r2SCAN meta-GGA gives Ca3Hf2MgO12Zr2 (No. 86) a computed band gap of 4.78 eV. r2SCAN+rVV10 predicts that Fm-3m Co2MnSi(110) on Pnma CaZrO3(001), fit 2 has a shortest distance across the interface of 1.90 Å and an interfacial dipole energy of 1.52 eV. r2SCAN+rVV10 with HSE06 band edges predicts that P4/nmm LaOCl(001) on P4/nmm ThOSe(001) has a valence band offset of LaOCl with respect to ThOSe of -2.08 eV and a conduction band offset of LaOCl with respect to ThOSe of 2.21 eV. r2SCAN+rVV10 predicts that rhombohedral PdCoO2(0001) grown on trigonal Ti2O(0001), fit 3 has a work per unit area to separate the interface into two free surfaces of 7.39 J/m², a shortest distance across the interface of 2.13 Å and a ΔΦ (PdCoO2 relative to Ti2O) of 3.19 eV. r2SCAN+rVV10 with HSE06 band edges gives Fm-3m CaO(100) on P2/c MgWO4(11-1), fit 2 a valence band offset of CaO with respect to MgWO4 of 1.11 eV and a conduction band offset of CaO with respect to MgWO4 of 1.60 eV. r2SCAN+rVV10 gives F-43m ZnTe(110) on P3121 Te(10-10), fit 2 a work per unit area to separate the interface into two free surfaces of 0.196 J/m², a shortest distance across the interface of 3.56 Å and an interfacial dipole energy of -0.0611 eV. DFT (PBEsol) predicts that Zr6Ge2B (P-62m) has a net spin moment of 0.00 Bohr magnetons per atom. r2SCAN+rVV10 gives Fm-3m HfO2(110) on R3m GeTe(11-20) a work per unit area to separate the interface into two free surfaces of 0.749 J/m², a shortest distance across the interface of 1.87 Å and an interfacial dipole energy of -2.38 eV. r2SCAN+rVV10 predicts that fcc Al(100) grown on defect chalcopyrite ZnIn2Te4(100) has a shortest distance across the interface of 2.74 Å and an interfacial dipole energy of -0.840 eV. r2SCAN+rVV10 gives rhombohedral Y2C(0001) grown on hexagonal Nb2AlC(0001) a work per unit area to separate the interface into two free surfaces of 3.06 J/m², a shortest distance across the interface of 3.14 Å and a ΔΦ (Y2C relative to Nb2AlC) of -0.784 eV. r2SCAN+rVV10 with HSE06 band edges gives cubic Si(100) grown on orthorhombic FeP2(101) a valence band offset of Si with respect to FeP2 of 0.0181 eV and a conduction band offset of Si with respect to FeP2 of -0.480 eV. r2SCAN+rVV10 predicts that cubic TiN(100) grown on marcasite-type NiSb2(101) has a work per unit area to separate the interface into two free surfaces of 0.961 J/m², a shortest distance across the interface of 2.91 Å and a ΔΦ (TiN relative to NiSb2) of -1.91 eV. r2SCAN+rVV10 with HSE06 band edges predicts that cubic CaS(100) contacted by B2 HoRh(110) (remark: this method failed a lab check: a barrier's change between two metals on one substrate; 4f levels left out) has an n-type SBH of 0.227 eV and a p-type SBH of 3.17 eV. r2SCAN+rVV10 predicts that cubic NaCl(110) grown on monoclinic LaTaO4(100) has a work per unit area to separate the interface into two free surfaces of 0.832 J/m², a shortest distance across the interface of 2.33 Å and an interfacial dipole energy of 0.319 eV. r2SCAN+rVV10 predicts that cubic PbTe(110) grown on cubic Ge(110), fit 2 has a work per unit area to separate the interface into two free surfaces of 0.895 J/m², a shortest distance across the interface of 2.65 Å and an interfacial dipole energy of -0.589 eV. r2SCAN+rVV10 with HSE06 band edges gives monolayer WSSe (Se side down) in contact with TiTe2 (remark: this method failed a lab check: a barrier's change between two contacts, against spectra) an n-type SBH of 1.61 eV and a p-type SBH of 0.318 eV. r2SCAN+rVV10 with HSE06 band edges predicts that Cmcm InBr(110) on R-3c Al2O3(01-12) has a valence band offset of InBr with respect to Al2O3 of 3.73 eV and a conduction band offset of InBr with respect to Al2O3 of -3.16 eV. r2SCAN+rVV10 gives Fm-3m LiI(110) on P4mm BaTiO3(100) a work per unit area to separate the interface into two free surfaces of 0.693 J/m², a shortest distance across the interface of 2.12 Å and an interfacial dipole energy of 1.36 eV. r2SCAN meta-GGA predicts that NiBe (nickel beryllide) (No. 221) has a D_calc of 6.48 g/cc, a formation energy ΔE_cp relative to the most competing phases of -81 meV per atom, a cohesive energy of 4.69 eV per atom and a DOS at the Fermi level of 0.53 per eV per atom. Measurements on it find a density of 6.252 g/cm³ (X-ray density). r2SCAN meta-GGA predicts that BCoFe (No. 141) has a largest local moment of 2.18 Bohr magnetons, a net magnetization of 1.66 T, a magnitude of the spin polarization at the Fermi level of 41 % and an energy by which FM order is favored over the best competing order of 12 meV per magnetic atom. r2SCAN+rVV10 predicts that α-BiTaO4(010) grown on rhombohedral Al4C3(0001) has a work per unit area to separate the interface into two free surfaces of 0.719 J/m², a shortest distance across the interface of 1.89 Å and an interfacial dipole energy of -0.811 eV. r2SCAN+rVV10 with HSE06 band edges gives W(110) on Al2O3(01−12) (corundum structure) an n-type SBH of 3.86 eV. When W on Al2O3 is measured, the Schottky barrier for electrons is 3.9 eV (film, STM hot-electron injection). r2SCAN+rVV10 gives P4/mbm V3B2(201) on Pnma CaSnO3(001) a shortest distance across the interface of 1.94 Å and an interfacial dipole energy of 0.945 eV. r2SCAN+rVV10 predicts that fluorite CaF2(111) grown on cubic GaP(111)A, fit 3 has a work per unit area to separate the interface into two free surfaces of 0.711 J/m², a shortest distance across the interface of 2.14 Å and an interfacial dipole energy of -0.966 eV. r2SCAN meta-GGA gives Be3CoNi2 (No. 123) an elastic shear modulus of 136 GPa and an E-modulus of 334 GPa. r2SCAN+rVV10 with HSE06 band edges gives cubic GaP(110) grown on cubic AlAs(110) a valence band offset of GaP with respect to AlAs of 0.0306 eV and a conduction band offset of GaP with respect to AlAs of 0.263 eV. r2SCAN+rVV10 predicts that hexagonal ZnO(11-20) grown on cubic CaO(100), fit 2 has a work per unit area to separate the interface into two free surfaces of 0.957 J/m², a shortest distance across the interface of 2.00 Å and an interfacial dipole energy of 1.41 eV. DFT (PBEsol) predicts that FeTa2 (No. 140) has a net spin moment of 0.00 Bohr magnetons per atom. r2SCAN meta-GGA gives Co2FeMn5Ni4 (No. 123) an in-plane strain for the best simple symmetry-conserving match to (001)-oriented MgAl2O4 of 1.4 %. r2SCAN+rVV10 with HSE06 band edges predicts that PbFCl-type NdOCl(001) grown on orthorhombic PdS2(001) (remark: 4f levels left out) has a valence band offset of NdOCl with respect to PdS2 of -2.45 eV and a conduction band offset of NdOCl with respect to PdS2 of 2.59 eV. HSE06 hybrid DFT gives CuAl2SiBS7 (P31) a computed band gap of 2.65 eV. HSE06 with r2SCAN's spin-orbit shift predicts that the 2D heterostructure WSSe/PtSe2 has a computed band gap E_g of PtSe2 of 1.74 eV and a computed band gap E_g of WSSe of 1.90 eV.